Computed values

compound & case & functional & length of the new H-Zr bond in the product [Å] \\
\hline
(100) crystal plane of beta-phase ZrF$_4$, as a surface & ligand transfer F* + SiHCl(CH3)2 → H* + SiFCl(CH3)2, which hands H to a top Zr atom (originally bonded to 6 F), 1.54 nm² surface cell & r2SCAN+rVV10 & 1.83 \\